Compound	Symmetry	System	Functional	Remark	Result	measured
HfS6TaZr	-	nanosheet	r²SCAN+rVV10	-	DOS within ~0.2 eV of EF 0.333 states/eV per atom	-
Au4Cu3Hg	I4/mmm	-	HSE06	-	volume 15.9 Å³ per atom	-
SRO	I4/mcm	-	LDA+SOC	-	net magnetization 0.25 μB per atom	SrRuO3 (GdFeO3-type orthorhombic perovskite, Pnma): saturation moment per atom = 0.32 μB (approximate)
GaInPSb	P3m1	-	GW (G0W0 from HSE06)	-	calculated Eg 0.71 eV	-
BaCuF6Ni	C2	-	HSE06	-	strong-absorption edge at α = 10 × 10⁴ cm⁻¹ 7.717 eV; spectral reflectance at 589 nm 3.305 %; index of refraction at 589 nm 1.444; absorption index k at 589 nm 0.000; index of refraction at 193 nm 1.533; absorption index k at 193 nm 0.004	-
Mo4NiTi5	P4/mmm	-	EAM (force field)	-	second-order elastic constant C44 94.08 GPa; νH 0.298; longitudinal wave velocity of the polycrystalline aggregate 6.082 km s⁻¹; polycrystalline shear wave velocity 3.261 km s⁻¹; Debye temperature (elastic) 429.9 K	-
Nb3Mn5Co3Zn	P3m1	+1.5% uniaxial strain along [0001], other dimensions held	r2SCAN	doubtful	net magnetization 0.20 μB per atom	-
CdSc2O4	P-42m	-	HSE06	-	calculated direct band gap 4.386 eV; VRH shear modulus G 25.63 GPa; polycrystalline Young's modulus (Hill) 69.63 GPa; second-order elastic constant C11 105.1 GPa; second-order elastic constant C12 86.18 GPa; second-order elastic constant C13 66.91 GPa	-
Li4O4Pt	I4/m	-	HSE06	doubtful: it relaxed to a cell whose proportions differ from the given one's by over 8%	second-order elastic constant C33 123.7 GPa; second-order elastic constant C44 34.03 GPa; νH 0.293	-
PbAt2	P63mc	-	GAM	-	calculated direct band gap 1.545 eV	-
CoNi3	P-6m2	-	CHGNet 0.3.0 (machine-learned potential)	-	volume 10.8 Å³ per atom	-
MgPb5Se2Te4	P3m1	-	PBEsol	-	E_f -0.36 eV per atom	-
Fe8MnPd4Pt3	P4mm	-	r2SCAN	-	E_f -0.18 eV per atom	-
CaPbSn2O6	Pmm2	at 6 GPa	PBEsol	-	volume 12.9 Å³ per atom	-
gallium antimonate	C2/m	shear strain of +1.5% between the [010] and [001] directions	LAK	-	calculated direct band gap 2.536 eV	-
CoNi2Pd	P4/mmm	-	BEEF-vdW	-	DOS within ~0.2 eV of EF 1.190 states/eV per atom; mean Fermi velocity ⟨vF⟩ 2.926 10⁵ m/s; spin polarization near the Fermi level -70.04 %; largest atomic spin magnetic moment 1.835 μ_B; MAE per atom (> 0 for easy axis) -0.041 meV per atom; E_MCA/V (easy axis positive) -0.538 MJ/m³	-